Calculated properties

H interstitial in amorphous In-Si-Zn-O (In:Si:Zn = 3:1:2) was studied in hybrid DFT (HSE06) (remark: a learned potential made the glass; not checked against measurements), where its σ over sites of the lowest single-hop barrier, proton hopping to another O, charge +1 equals 0.24 eV.
Within HSE06 on r2SCAN geometries, a Ga atom (bonded to 4 O; 3.14 Å from the defect) at an O vacancy (charge +2; the missing O was bonded to 1 In and 2 Ga; nearest metals Ga at 2.0 Å, In at 2.1 Å, In at 2.8 Å, Ga at 3.0 Å and Ga at 3.1 Å) in amorphous InGaZnO4 (cooled at 270 K/ps) (remark: such values missed their lab check; a learned potential made the glass) is found to have a C_Q (e²qQ/h) of ⁷¹Ga of 23.8 MHz.
Within r2SCAN+rVV10//rev-vdW-DF2, the reaction SiH3Cl* → SiH3* + Cl* on Si-terminated C54-TiSi2(111) precovered with 5.9 I per nm² (1.36 nm² cell) (remark: the same calculation in rev-vdW-DF2 missed its lab check on clean surfaces' barriers; the layer has a lower arrangement that the search missed; the surface itself rearranges; the path may rise further; only an estimate, as no saddle converged) is found to have a transition-state energy relative to the adsorbed reactant of 0.58 eV and an energy of the activated complex relative to the reactant in the gas phase of 0.30 eV.
Within hybrid DFT (HSE06), the point defect Pt_Si in zinc-blende SiGe [F-43m] (an ordered alloy, charge +1, spin 1/2, about C3v symmetry, nucleus: Pt with 4 Ge at 2.42 to 2.43 Å, part of the defect and with the most spin) (remark: transition-metal guests' couplings missed their lab check; sensitive to the k-mesh; the orbital term is left out, and may be large) is found to have an axial component (A∥ − A_iso)/2 of the ¹⁹⁵Pt hyperfine tensor of 260 MHz.
Within harmonic transition-state theory on RPBE//rev-vdW-DF2, the reaction Co(CO)2(NO)* → Co(CO)(NO)* + CO* on Co(0001) (remark: a ligand is bound by another atom than usual) is found to have a log10 of the forward rate constant in s⁻¹ at 200 °C of 8.4, a log10 of the forward rate constant in s⁻¹ at 300 °C of 9.2 and a log10 of the forward rate constant in s⁻¹ at 400 °C of 9.7.
An F atom (no bond to the surface; accepting 3 H bonds from N) of reacted hexafluorobutadiene (split into C4HF5 (with H from the slab, on N) and F (with no bond to the surface)) on AlN(0001) with 75% NH2 and 25% NH3 on the top-layer Al sites (at a coverage of 1.00/nm²) was studied in HSE06 ΔSCF on r2SCAN+rVV10 geometries (remark: not checked against measurements; the slab has an unscreened polarization field; other products may be lower), where its F 1s BE shift from gas-phase C4F6 F bonded to C with a 1.35 Å F–C bond equals -7.61 eV.
the formation of RhH2I(PF3)3 from RhH(PF3)3 and HI by gas-phase oxidative addition was studied in ωB97X-D3(BJ), where its Hirshfeld charge of the rhodium atom in the product equals 0.06 e.
Within HISS, the point defect Se_O in m-ZrO2 (oxygen site having 4 zirconium neighbours, mean distance 2.21 Å, excess of spin-up over spin-down worth 0 μB at charge +6 and 1 μB at charge +5, charge +6 relaxed to a metastable form) (remark: it has rearranged away from the named sites; one charge is never the lowest (negative U); an unsure charge correction; other motions may carry the capture; the carrier changes its orbital on the way; one vibration describes it poorly; such barriers missed their lab check, and real ones can be far lower) is found to have an Eb (Marcus), electron capture, q = +6 of 0.31 eV.
An O atom (bonded to 2 In and 2 Zn at 1.99 to 2.18 Å) (the lower in coupling of 2 such) in non-crystalline In–Ga–Zn oxide with [In]:[Ga]:[Zn] = 2:1:3 (defect-free, melt-quenched sample 4) was studied in LAK on r2SCAN geometries (remark: such values missed their lab check; a learned potential made the glass; the sign means little, as η is near 1), where its oxygen-17 quadrupolar coupling C_Q equals 2.65 MHz.
Within ωB97X-D3(BJ), the reaction Mo(N(CH3)2)4(g) + SiH2Cl2(g) → Mo(N(CH3)2)3(SiHCl2)(g) + HN(CH3)2(g) is found to have a newly formed Mo–Si bond distance in product 1 of 2.44 angstrom, a Mayer bond order (MBO) of the newly formed Mo–Si bond in the first product of 1.04, a Hirshfeld atomic charge of molybdenum in product 1 of 0.51 e, a newly formed H–N bond distance in product 2 of 1.01 angstrom and a Mayer bond order of the new H-N bond in the second product of 0.98.
Within r2SCAN+rVV10//rev-vdW-DF2, the reaction Rh(hfac)(CO)2* → Rh(CF3C(O)CC(CF3)O)(CO)2* + H* on Rh(211) precovered with 1.1 hfac per nm² (1.78 nm² cell, hfac: hexafluoroacetylacetonate) (remark: the same calculation in rev-vdW-DF2 missed its lab check on clean surfaces' barriers; a lower path, on which other bonds change too, may exist; the slab's lower magnetic state isn't used) is found to have a transition-state energy relative to the adsorbed reactant of 1.85 eV and an energy of the activated complex relative to the reactant in the gas phase of -2.49 eV.
Within r2SCAN+rVV10, the reaction PH2C(CH3)3(g) → PHC(CH3)3* + H* (dissociative adsorption) at the two atoms of one dimer (bare As and bare As) on clean GaAs(001) with the β2(2×4) reconstruction (dimer of the uppermost layer, lateral cell area of 2.55 nm²) (remark: not checked against measurements; the adsorbed state is at another site) is found to have a ΔE_ads before reaction (negative if bound) of -1.38 eV.
gaseous W(OH) (name: hydroxotungsten) was studied in binary-encounter-Bethe (BEB) theory on G0W0 levels//ωB97X-D3(BJ) (remark: not checked against measurements; a ground state's spin is unsure), where its total electron ionization cross section at 8 eV equals 0.321 Å², its total electron ionization cross section at 10 eV equals 1.42 Å², its total electron ionization cross section at 12 eV equals 2.52 Å², its total electron ionization cross section at 15 eV equals 3.96 Å², its total electron ionization cross section at 20 eV equals 5.84 Å² and its total electron ionization cross section at 30 eV equals 7.90 Å².
Within rev-vdW-DF2, Si2Cl6(ads) → SiCl2SiCl3(ads) + Cl(ads) on Si-terminated IrSi(011), axes b < a < c, at an F precoverage of 5.1 nm⁻² (slab area 1.57 × 10⁻¹⁴ cm² per cell) (remark: the saddle has no imaginary mode on a rigid slab) is found to have a Si–Cl distance in the transition state, breaking bond of 2.43 angstrom, a net Bader charge on the adsorbate in the activated complex of 0.04 e and a change in forward activation energy on including zero-point energy of -0.03 eV.
the formation of SiH(CH3)2* and CH3* from SiH(CH3)3* on molybdenum (110) precovered with N(CH3)2 at an areal density of 4.5 × 10¹⁴ cm⁻² (slab area 1.12 × 10⁻¹⁴ cm² per cell) was studied in RPBE//rev-vdW-DF2 (remark: the layer rearranges into a higher form than its reference, and a lower one may exist; the barrier may be too low, as DFT didn't follow the whole path; the reactant is unbound in this method, so this means little), where its transition-state energy relative to the adsorbed reactant equals 2.87 eV.
The etch step (*O)3Si(OCH3) + HF(g) + HF(g) → (*O)3SiF + CH3OH(g) + HF(g) (HF replacing OCH3, with a second HF as the proton's relay) on low-cristobalite SiO2(101) with 4.9 OCH3 per square nanometre (simulation box with 1.63 nm² in-plane area) was studied in transition-state theory on HSE06-D3(BJ)//r2SCAN+rVV10 (remark: r2SCAN+rVV10 missed its lab check on barriers), where its log10 of the rate constant in s⁻¹ for passage from the adsorbed state through the TS at 25 °C equals -6.7, its log10 of the rate constant in s⁻¹ for passage from the adsorbed state through the TS at 250 °C equals 0.7 and its log10 of the rate constant in s⁻¹ for passage from the adsorbed state through the TS at 600 °C equals 4.5.